Q: What does r²SCAN with spin-orbit coupling, ΔSCF scaled to measurement give for LaGaTeO6 (P-31c) (ion: Bi3+)?
A: The Bi³⁺ ¹S_0 → ³P_1 absorption energy is 3.982 eV and the photon energy of Bi³⁺ luminescence is 3.89 eV.